{"compound": "amorphous multicomponent oxide with In, Ga and Zn cations in a mole ratio of 2:1:2", "system": "O atom (neighbours Zn at 1.97 Å (which has 4 O), Zn at 2.03 Å (4 O), In at 2.20 Å (5 O), In at 2.23 Å (6 O); 2.71 Å from the defect) at interstitial H (charge -1; as H on metal; nearest metals In at 1.9 Å, In at 2.0 Å, Zn at 3.1 Å, Zn at 3.3 Å and Zn at 3.5 Å)", "method": "r2SCAN ΔSCF", "remark": "not checked against measurements; a learned potential made the glass; usually not the lowest form at this charge; includes a lasting rearrangement of the glass; without the cell's charged background, about 0.2 eV higher per unit of positive charge", "O 1s XPS binding energy shift vs. the mean over O atoms in the defect-free film [eV]": -0.36}
{"compound": "aqueous cleavage of the Si-O bond of Si(OH)F2-OH by OH⁻", "system": "3 additional explicit water molecules, 1 M etchant, associative mechanism", "method": "LC-ωPBE-D3(BJ)/SMD//B3LYP-D4", "remark": "this method missed its lab check", "G_rel of the reactant complex (RC) at 25 °C, with the infinitely separated reactants set to zero [kJ mol⁻¹]": -31.3, "Gibbs energy of activation for TS1 measured from the separated reactants (Si-O formation and H transfer, 25 °C) [kJ mol⁻¹]": 25.1, "Gibbs energy of the addition intermediate at 25 °C measured from the isolated reactants [kJ mol⁻¹]": -50.8, "ΔG‡ of TS2 (Si–O scission with 2 H transfers, 25 °C) measured from the separated reactants [kJ mol⁻¹]": 22.1, "G_rel of the product complex (25 °C, reference: infinitely separated reactants) [kJ mol⁻¹]": -50.8}